Compound & Space group & Method & Computed Eg [eV] \\
\hline
GaB₂NP₂ & P3m1 & HISS & 2.38 \\
Tl₆WO₁₂ & R3̄ & DFT-HSE06 & 1.36 \\